Calculated properties

Q: What does r²SCAN+rVV10 give for a loss peak (mostly the antisymmetric Si-H stretch of SiH2 bonded to I and O) in the infrared difference spectrum (after less before, reacting groups only, field normal to the surface, 20 cm-1 line width) of the step O-SiH2I* + H2O → O-SiH2(OH)* + HI (earlier: SiH2I2 binds at O-H and loses I as HI) on (101) surface of α-cristobalite SiO2 with 4.9 Q³ silanols/nm² (slab model with a cell area of 1.6 nm²) (remark: not checked against measurements; the product may have lower forms)?
A: The loss of infrared intensity per cell, expressed as that of a single line of equal height is 7.3 km/mol.